Computed values

SnZrSe4 (space group I-4) (+3% biaxial strain in the (001) plane, other dimensions held) was studied in HSE06@PBE, where its calculated smallest direct gap equals 2.063 eV.

Li2TaNbO6 (space group R3) was studied in GLLB-SC, where its calculated smallest direct gap equals 6.783 eV.